As incorporated on the Ti sublattice (AsTi) in rutile (TiO$_2$) was studied in DD-RSH-CAM (remark: a charge may not be stable; this method missed its lab check on levels), where its emission width at 300 K (hole capture at charge 0) equals 0.70 eV.

B on Si's site in α-quartz SiO2 (P3221) was studied in DFT-HSE06 (remark: a lower state may be missing; not checked against measurements), where its emission width at 300 K (electron capture at charge 0) equals 0.98 eV.

S incorporated on the O sublattice (SO) in B1 MgO was studied in DFT-HSE06, where its emission width at 300 K (electron capture at charge +1) equals 0.65 eV.

Within DFT-HSE06, W at an interstitial site (W$_{i}$) in o-HfO$_2$ (Pca2$_1$, No. 29) (remark: a lower state may be missing; a charge may not be stable; this method missed its lab check on levels) is found to have an emission width at 300 K (electron capture at charge +4) of 0.69 eV.

Cu at an interstitial site (Cu$_{i}$) in tetragonal perovskite BaTiO$_3$ was studied in DFT-HSE06 (remark: the perfect host is probably unstable at 0 K; a lower state may be missing; this method missed its lab check on levels), where its emission width at 300 K (electron capture at charge +3) equals 0.72 eV.

Au incorporated on the Sn sublattice (AuSn) in rutile SnO$_2$ (P4$_2$/mnm, No. 136) was studied in DD-RSH-CAM (remark: a lower state may be missing), where its emission width at 300 K (hole capture at charge 0) equals 0.71 eV.

Substitutional Fe (FeSi) in diamond cubic Si was studied in DD-RSH-CAM (remark: this method missed its lab check on levels), where its emission width at 300 K (hole capture at charge -1) equals 0.19 eV.

Within DFT-HSE06, Zn at an interstitial site (Zn$_{i}$) in ζ-Nb$_2$O$_5$ (remark: a lower state may be missing; this method missed its lab check on levels) is found to have an emission width at 300 K (hole capture at charge +1) of 0.62 eV.

Within DD-RSH-CAM, Ti incorporated on the Zr sublattice (TiZr) in zircon (ZrSiO$_4$) (remark: this method missed its lab check on levels) is found to have an emission width at 300 K (hole capture at charge -1) of 0.74 eV.

Within DFT-HSE06, Fe incorporated on the Cd sublattice (FeCd) in zinc-blende CdS (F$\bar{4}$3m, No. 216) (remark: this method missed its lab check on levels) is found to have an emission width at 300 K (electron capture at charge +1) of 0.36 eV.

Within DD-RSH-CAM, Na incorporated on the Ga sublattice (NaGa) in α-Ga$_2$O$_3$ (R$\bar{3}$c, No. 167) is found to have an emission width at 300 K (electron capture at charge -1) of 0.76 eV.

Within DFT-HSE06, H incorporated on the S sublattice (HS) in 3R-MoS$_2$ (on the 3a site with 3 Mo neighbours at a mean 2.40 Å) (remark: this method missed its lab check on levels) is found to have an emission width at 300 K (electron capture at charge 0) of 0.18 eV.